{"formula": "tetragonal Bi3 Br3 Ca1 O4", "sg": "I4mm", "xc": "r2SCAN+rVV10", "shortest Bi–O bond length [Å]": 2.19, "shortest Ca–O bond length [Å]": 2.35, "shortest Bi–Br bond length [Å]": 3.10, "shortest Ca–Br bond length [Å]": 3.16}
{"formula": "tetragonal In4 Sc1 Zr3", "sg": "P4/mmm", "xc": "r²SCAN", "shortest Zr–In bond length [Å]": 3.13, "shortest Sc–In bond length [Å]": 3.14}
{"formula": "tetragonal Al5 Co1", "sg": "I4/mcm", "xc": "r²SCAN", "shortest Co–Al bond length [Å]": 2.37}
{"formula": "tetragonal Ba2 Mg1 O7 Si2", "sg": "P-42_1m", "xc": "r²SCAN", "shortest Si–O bond length [Å]": 1.61, "shortest Mg–O bond length [Å]": 1.97, "shortest Ba–O bond length [Å]": 2.66}
{"formula": "orthorhombic As3 La1 V1", "sg": "Pbcm", "xc": "r²SCAN", "shortest V–As bond length [Å]": 2.51, "distance between nearest arsenic atoms [Å]": 2.84, "shortest La–As bond length [Å]": 3.14}
{"formula": "cubic Co1 Ru1 V1 Zn1", "sg": "F-43m", "xc": "r²SCAN", "shortest Co–Zn bond length [Å]": 2.53, "shortest V–Co bond length [Å]": 2.53, "shortest V–Ru bond length [Å]": 2.53}
{"formula": "orthorhombic Ag6 Au1 Mg5", "sg": "Immm", "xc": "r²SCAN", "shortest Mg–Ag bond length [Å]": 2.79, "shortest Ag–Au bond length [Å]": 2.89}
{"formula": "monoclinic C10H8CdN2O2S2", "sg": "P2_1/c", "xc": "r2SCAN+rVV10", "shortest H–C bond length [Å]": 1.08, "shortest N–O bond length [Å]": 1.33, "shortest N–C bond length [Å]": 1.36, "shortest C–S bond length [Å]": 1.71, "shortest Cd–O bond length [Å]": 2.40}
{"formula": "triclinic Co(CH4N2S)2(SCN)2", "sg": "P-1", "xc": "r2SCAN+rVV10", "shortest N–H bond length [Å]": 1.01, "shortest C–N bond length [Å]": 1.18, "shortest C–S bond length [Å]": 1.62, "shortest Co–N bond length [Å]": 1.99}
{"formula": "tetragonal Cl5 K2 Rb1 Zn1", "sg": "I4/mcm", "xc": "r2SCAN+rVV10", "shortest Zn–Cl bond length [Å]": 2.25, "shortest K–Cl bond length [Å]": 3.08, "shortest Rb–Cl bond length [Å]": 3.47}
{"formula": "monoclinic As4 Hf3 Ni2 Pd2", "sg": "Pm", "xc": "r²SCAN", "shortest Ni–As bond length [Å]": 2.36, "shortest Pd–As bond length [Å]": 2.48, "shortest Hf–As bond length [Å]": 2.58}
{"formula": "cubic In1 Pd1 Sb1", "sg": "F-43m", "xc": "r²SCAN", "shortest Pd–In bond length [Å]": 2.80, "shortest Pd–Sb bond length [Å]": 2.80}
{"formula": "rhombohedral Mn1 Na3 Np3 S8", "sg": "R-3m", "xc": "r²SCAN", "shortest Mn–S bond length [Å]": 2.65, "shortest Np–S bond length [Å]": 2.73, "shortest Na–S bond length [Å]": 2.88}
{"formula": "tetragonal Co1 Fe2 Ga2 Rh1 Ti2", "sg": "P-4m2", "xc": "r²SCAN", "shortest Co–Ga bond length [Å]": 2.51, "shortest Fe–Ga bond length [Å]": 2.51, "shortest Ti–Fe bond length [Å]": 2.51, "shortest Ti–Rh bond length [Å]": 2.55}
{"formula": "monoclinic Cs2 Pb3 S4", "sg": "C2/c", "xc": "r2SCAN+rVV10", "shortest Pb–S bond length [Å]": 2.65, "shortest Cs–S bond length [Å]": 3.46}
{"formula": "KEuCu2Te4", "sg": "P4mm", "xc": "r2SCAN+rVV10", "shortest Cu–Te bond length [Å]": 2.62, "distance between nearest tellurium atoms [Å]": 3.11, "shortest Eu–Te bond length [Å]": 3.28, "shortest K–Te bond length [Å]": 3.48}
{"formula": "rhombohedral Br6 Cs1 Pb2 Tl1", "sg": "R3", "xc": "r2SCAN+rVV10", "shortest Pb–Br bond length [Å]": 2.98, "shortest Tl–Br bond length [Å]": 3.38, "shortest Cs–Br bond length [Å]": 3.56}
{"formula": "hexagonal Au2 Mg1 Zn1", "sg": "P6_3/mmc", "xc": "r²SCAN", "shortest Au–Zn bond length [Å]": 2.64, "shortest Mg–Au bond length [Å]": 2.88}
{"formula": "monoclinic I6 K1 U1", "sg": "C2/m", "xc": "r2SCAN+rVV10", "shortest U–I bond length [Å]": 2.91, "shortest K–I bond length [Å]": 3.45}
{"formula": "tetragonal Ca1 Cd1 F8 Na1 Y1", "sg": "I-4m2", "xc": "r²SCAN", "shortest Y–F bond length [Å]": 2.28, "shortest Cd–F bond length [Å]": 2.34, "shortest Ca–F bond length [Å]": 2.35, "shortest Na–F bond length [Å]": 2.39}
{"formula": "Ca2Au2Sn3", "sg": "C2/m", "xc": "r²SCAN", "shortest Au–Sn bond length [Å]": 2.79, "shortest Ca–Au bond length [Å]": 3.13}
{"formula": "monoclinic Li2 Na2 Pa1 Se4", "sg": "C2/m", "xc": "r²SCAN", "shortest Li–Se bond length [Å]": 2.54, "shortest Pa–Se bond length [Å]": 2.87, "shortest Na–Se bond length [Å]": 2.98}
{"formula": "elpasolite-type Cs2KAgF6", "xc": "r²SCAN", "shortest Ag–F bond length [Å]": 2.08, "shortest K–F bond length [Å]": 2.53, "shortest Cs–F bond length [Å]": 3.26}
{"formula": "tetragonal Hf1 Mn4 Nb3", "sg": "P4/mmm", "xc": "r²SCAN", "shortest Nb–Mn bond length [Å]": 2.64, "shortest Hf–Mn bond length [Å]": 2.68}